DFT results

r2SCAN+rVV10 gives the reaction SiHCl* → SiCl* + H* (decomposition of an adsorbed fragment; the group's H moves to a surface Ge atom that is bonded to its site) bridging neighbouring atoms of two dimers in one row (Ge and Ge) on otherwise clean Si(001)-(2×1) with a Ge top layer (2.36 nm² supercell) a d(H–Ge) at the TS (bond formed) of 1.69 Å, a transition-state interatomic distance of the Si–H bond broken in the reaction of 2.04 Å and a lower bound on the imaginary frequency of the transition state of 516 cm-1. r2SCAN+rVV10 predicts that the reaction Si-H* + Ge2H6 → Si-GeH3* + GeH4 on Si(100)-(2×1), with one H on each dimer atom (1.18 nm² cell) has a dTS(H–Ge) of the bond formed in the reaction of 1.72 Å, a dTS(Ge–Si) of the bond formed in the reaction of 3.00 Å, a Si–H separation at the saddle point for the bond that breaks of 1.78 Å, a transition-state distance of the cleaved Ge-Ge bond of 2.86 Å and a lower bound on the imaginary frequency of the transition state of 441 cm-1. r2SCAN+rVV10 predicts that the reaction SiH3* → SiH2* + H* (decomposition of an adsorbed fragment; the group's H moves to a surface Ge atom that is bonded to its site, and its Si atom bonds to a surface Ge atom that is bonded to its site) at neighbouring atoms of two dimers in one row (Ge-SiH3 and Ge-H) on Ge(001)-(2×1), bare except at the reaction site (2.56 nm² supercell) has a d(H–Ge) at the TS (bond formed) of 1.61 Å, a d(Si–Ge) at the TS (bond formed) of 2.54 Å, a transition-state interatomic distance of the Si–H bond broken in the reaction of 2.14 Å and a lower bound on the imaginary frequency of the transition state of 255 cm-1.